Computed values

Compound; System; Theory; Remark; Binding energy Eb of the nitrogen 1s level with respect to the vacuum level of the surface without adsorbates (calibrated to one measured line) [eV]
hydroxylated bixbyite In2O3(111) substrate with 3.4 × 10¹⁴ bridging OH groups/cm²; "N atom (in C9H24HfN3; bonded to 2 C and Hf) of the adsorbed product of the step O-H* + Hf(NEtMe)4 → O-Hf(NEtMe)3* + HNEtMe, adsorbate coverage of 0.56 per nm²"; PBEsol ΔSCF on r²SCAN+rVV10 geometries; "its lab check passed, but had no case like this; the product may have lower forms"; 401.62